First-principles data

formula  system  functional  remark  result
a-In–Ga–Zn–O with cation ratio In:Ga:Zn = 3:1:1  nearest metal to an H on metal at interstitial H (charge -1)  r2SCAN ΔSCF  not checked against measurements; a learned potential made the glass; some sites aren't minima in HSE06; some sites include a lasting rearrangement of the glass; most sites probably have a lower form  1σ of the In 3d CLS (N = 18 sites with In as that atom) 0.18 eV
amorphous In-Ga-Zn oxide (In:Ga:Zn = 3:1:2)  nearest metal to an H on metal at an O vacancy holding one H (charge -1; with two electrons trapped on metals)  r2SCAN ΔSCF  not checked against measurements; a learned potential made the glass; most sites may ionize in a larger cell; some sites aren't minima in HSE06; some sites include a lasting rearrangement of the glass; most sites are probably less stable than at charge +1  1σ of the In 3d CLS (N = 7 sites with In as that atom) 0.14 eV
indium zinc oxide (amorphous, 1 In per 1 Zn)  nearest metal to an H on metal at an O vacancy holding one H (charge -1; with two electrons trapped on metals)  LAK ΔSCF on r2SCAN geometries  not checked against measurements; a learned potential made the glass; most sites may ionize in a larger cell; some sites aren't minima in HSE06; most sites are probably less stable than at charge +1  1σ of the In 3d CLS (N = 5 sites with In as that atom) 0.30 eV; 1σ of the Zn 2p CLS (N = 12 sites with Zn as that atom) 0.30 eV